First-principles data

- AlCuPt2 in P4/mmm, Zn dopant on a Pt site, 1 in every 16 substituted: r2SCAN+rVV10 N(E) within ~0.4 eV of E_F 0.204 states/eV per atom